{"formula": "MgSnN2", "sg": "P3m1", "xc": "r²SCAN", "K0 [GPa]": 127}